DFT results

Zr2AgAl [P4/mmm], +1% uniaxial strain along [110] by r²SCAN+SOC (remark: doubtful: the average over energy may be far from the value at the Fermi level itself, and can even change the other way) => electronic density of states near the Fermi level (within about 0.2 eV) 0.800 states/eV per atom
Pt-Al compound Pt$_{3}$Al [I4/mcm] by DFT (r2SCAN) => cell length a 5.472 angstrom, c 7.883 angstrom, ρ 17.23 g/cm3, mean NN distance 2.599 angstrom, average distance d$_{avg}$ from Al to the 12 nearest atoms 2.759 angstrom [experimental value: Pt3Al (phase not stated): density = 17.453 g/cm³ (X-ray)]
Sr-Ca-Au-Zn compound SrCaAu$_{2}$Zn$_{2}$ [P$\bar{3}$m1] by DFT-PBEsol => average volume per atom 22.6 Å³ per atom
Au$_{3}$PS$_{4}$ [P$\bar{4}$3m] by LDA+SOC (remark: doubtful: it includes the strain energy of another functional's geometry) => ΔE$_{f}$ 0.03 eV atom⁻¹
zinc-blende SiGe [F-43m], +3.6% uniaxial strain along [001], other dimensions held by WC => calculated direct band gap 1.067 eV
Ba2AuAs [Fm-3m], on the lattice of Ba2AuSb by DFT-PBEsol => lowest optical phonon frequency at Γ (imaginary shown as negative) 41.59 cm^-1
rubidium sodium indium iodide (Rb$_{2}$NaInI$_{4}$) [P2/m], -0.75% (100) biaxial strain by DFT (r2SCAN) => ΔE vs. the undeformed cell 0.247 meV per atom, mean in-plane stress (negative in compression) -0.120 GPa
strontium tin selenide (Sr$_{3}$SnSe$_{4}$) [Pm$\bar{3}$m] by DFT-PBEsol => transverse elastic wave velocity in the polycrystal 2.333 km/s, Debye characteristic temperature from elastic data 251.1 K